rhombohedral CdCl2(0001)/tetragonal HgCdTe2(001) [zincblende (100)] interface by r2SCAN+rVV10 => work of interfacial separation 0.185 J/m^2, minimum interfacial distance 3.38 angstrom, potential step due to the interface dipole -0.121 eV
tetragonal RuO2(100)/cubic ScS(100) interface by r2SCAN+rVV10 => work of interfacial separation 2.99 J/m^2, minimum interfacial distance 1.83 angstrom, contact potential difference Φ(film) − Φ(substrate) 2.96 eV
Fm-3m Au(110) on R-3 ZnPdF6(12-32), fit 2 by r2SCAN+rVV10 => minimum interfacial distance 2.15 angstrom, potential step due to the interface dipole -2.90 eV
I4/mmm HfH2(101) on P63mc AlN(11-20) by r2SCAN+rVV10 => minimum interfacial distance 2.10 angstrom, potential step due to the interface dipole 0.176 eV
P63/mmc NiSb(10-11) on Fm-3m MgO(100) by r2SCAN+rVV10 (remark: this method failed a lab check: work of separation) => work of interfacial separation 1.04 J/m^2
cubic CsBr(110)/cubic ZnTe(110) interface by r2SCAN+rVV10 => work of interfacial separation 0.224 J/m^2, minimum interfacial distance 3.97 angstrom, potential step due to the interface dipole -0.180 eV
cubic RbCl(110)/rhombohedral RbHoSe2(10-14) interface by r2SCAN+rVV10 => work of interfacial separation 0.326 J/m^2, minimum interfacial distance 2.86 angstrom, potential step due to the interface dipole -0.770 eV
PrIr4Ga in P-6m2, partner: Cu(111), face: (0 0 1) by a learned potential, on a structure that it relaxed and DFT didn't => work of adhesion to Cu(111) from a machine-learning potential (structure relaxed with the potential, not with DFT) 3.93 J/m^2
orthorhombic CaTiO3(010)/tetragonal CuBSe2(101) interface by r2SCAN+rVV10 => work of interfacial separation 0.724 J/m^2, minimum interfacial distance 1.92 angstrom, potential step due to the interface dipole -2.08 eV
ZrCoSi in Pnma by DFT (r2SCAN) => compression modulus 165 GPa
hexagonal NbSe2(0001)/cubic La(111) interface by r2SCAN+rVV10 => work of interfacial separation 2.63 J/m^2, minimum interfacial distance 3.01 angstrom, contact potential difference Φ(film) − Φ(substrate) 2.50 eV
cubic Si(110)/trigonal Si3N4(10-10) interface by r2SCAN+rVV10 with HSE06 band edges => band offset VBM(film) − VBM(substrate) 1.64 eV, band offset CBM(film) − CBM(substrate) -3.39 eV [lab value: the interface of Si with Si3N4 (amorphous): valence band offset = 2 eV (Si's edge is the higher, film), conduction band offset = 2.1 eV (Si3N4's edge is the higher, film, tunnelling barrier from n+ poly-Si gate)]